Calculated properties

- polar orthorhombic (Pca21) ZrO2 with Nd on 6.25% of the cation sites and compensating vacancies on 1.56% of the O sites, (111) film at 0% biaxial strain, one quasi-random Zr30Nd2O63 cell, uniform polarization reversal with the polar and spacer layers swapping roles: r2SCAN (remark: the same calculation in r2SCAN+rVV10 missed its lab check; real films switch at far lower fields) intrinsic coercive field from max. dE/dP along the path, forward switching 7.8 MV/cm, backward-switching intrinsic Ec, from the steepest gradient of the energy–polarization path 3.5 MV/cm
- short-circuited Au(001)/KNbO3(001)/Au(001) capacitor with a tetragonal P4mm film, 16 cation planes, NbO2-terminated bottom and KO-terminated top, fcc Au electrodes strained to the film, abrupt single-domain model, P up after spontaneous switching from P down, planes numbered from the bottom interface: r2SCAN+rVV10 (remark: not checked against measurements) mean Bader charge per cation in cation plane 13 2.84 e, mean Bader charge per cation in cation plane 14 0.84 e, mean Bader charge per cation in cation plane 15 2.81 e, mean Bader charge per cation in cation plane 16 0.83 e
- α-aluminium oxide (R-3c), Si on the Al site adjacent to N on the O site, charge -1, spin 1/2, about C1 symmetry, nucleus: Al with 5 O at 1.87 to 2.01 Å and 1 N at 1.92 Å, 3.25 Å from the atom with the most spin: DD-PBE0 on HSE06 geometries (remark: this charge is never the stable one; the isotropic part lacks core polarization) a_iso(²⁷Al) 18.4 MHz, ²⁷Al dipolar hyperfine coupling b (A∥ = a_iso + 2b) 1.01 MHz
- amorphous In-Ga-Zn-O (In:Ga:Zn = 1:1:2), Ga atom (bonded to 5 O; to 4 O without the defect; 3.46 Å from the defect) at an O vacancy holding one H (charge -1; as H on metal; the missing O was bonded to 1 In, 1 Ga and 2 Zn; nearest metals In at 2.0 Å, Zn at 2.0 Å, Zn at 2.1 Å, Ga at 2.2 Å and Zn at 3.4 Å): HSE06 on r2SCAN geometries (remark: such values missed their lab check; a learned potential made the glass; metals trap two of the electrons, and in HSE06 such forms are almost never as stable as charge +1) ⁷¹Ga quadrupole coupling constant (C_Q) 13.3 MHz
- an O vacancy near the interface of amorphous HfO2 on amorphous SiO2 (model 2), 0.3 Å into the amorphous HfO2 from interface 1, total charge 0, reaction: the O vacancy + H2 → 2 H on its cations: r2SCAN (remark: one path at one site in one model; the H2 is bound to the site; may include a change elsewhere in the stack; the start was held apart, and is no minimum; not checked against measurements) initial-state energy, EIS, with the lone neutral site and H2 in the gas phase as the energy zero 0.86 eV
- amorphous gallium zinc oxide with an atomic Ga:Zn ratio of 1:2, Zn atom (bonded to 4 O; 3.64 Å from the defect) at interstitial H (charge -1; as a hydroxyl; nearest metals Zn at 2.4 Å, Zn at 2.6 Å, Zn at 2.6 Å, Zn at 2.6 Å and Zn at 2.7 Å): HSE06 on r2SCAN geometries (remark: such values missed their lab check; a learned potential made the glass; metals trap two of the electrons, and in HSE06 such forms are almost never as stable as charge +1; includes a lasting rearrangement of the glass) C_Q(⁶⁷Zn) 32.8 MHz
- elemental silver (Ag) (Fm-3m), bound vacancy–chlorine pair: PBEsol on rescaled r2SCAN geometries (remark: not checked against measurements) common logarithm of the vacancy content per matrix atom that puts half of the Cl in Cl–vacancy complexes at 100 °C -44.0, common logarithm of the vacancy content per matrix atom that puts half of the Cl in Cl–vacancy complexes at 400 °C -24.8, common logarithm of the vacancy content per matrix atom that puts half of the Cl in Cl–vacancy complexes at 800 °C -15.9
- Al/Ru-terminated RuAl(110) with one Ru atom in the outermost plane replaced by Sc: r2SCAN+rVV10 on rescaled rev-vdW-DF2 geometries (remark: the same calculation in rev-vdW-DF2 missed its lab check on pure metals; the slab may have a lower magnetic state) substitutional energy of Sc at the Ru site (μ_Sc and μ_Ru from the pure solids) -1.20 eV, energy of segregation from the corresponding site 4.2 Å deep to this site (negative if favorable) -1.57 eV
- the aqueous cleavage of the Si-O bond of Si(OH)3-OGe(OH)3 (a cluster model of SiGe's oxide) by water (helped by NH3), 3 further explicit waters, etchant at 1 mol/L, associative path: LC-ωPBE-D3(BJ)/SMD//B3LYP-D4 (remark: this method missed its lab check; the change with temperature is unreliable) log₁₀(k_TST/s⁻¹) per bond (80 °C, [etchant] = 1 M) 2.7
- amorphous In-Ga-Zn-O (In:Ga:Zn = 2:1:2), 12 O atoms (those within 4 Å of the defect) at an O vacancy (charge 0; the missing O was bonded to 3 In and 1 Zn; nearest metals In at 1.7 Å, Zn at 1.8 Å, In at 2.1 Å, In at 2.6 Å and Zn at 3.5 Å): r2SCAN (remark: not checked against measurements; a learned potential made the glass) average O 1s XPS binding-energy shift (initial-state approximation, referenced to the same atoms without the defect) 0.17 eV
- amorphous HfOF2 (a-HfOF2), reaction Hf* + 4 F* + H2(g) → Hf vacancy + HfHF3(g) + HF(g) at a top Hf atom (originally bonded to 6 F), 1.39 nm^2 surface supercell: HSE06-D3(BJ)//r2SCAN+rVV10 (remark: r2SCAN+rVV10 missed its lab check on which materials etch; one site of one small amorphous model) overall reaction energy, normalized per atom removed 4.50 eV
- H-covered diamond(111), neutral As atom on C's site, 0.88 nm² cell: r2SCAN+rVV10 (remark: a carrier lies partly on the slab's underside; includes a rearrangement of the surface) net atomic charge of As from Bader analysis, top layer 1.00 e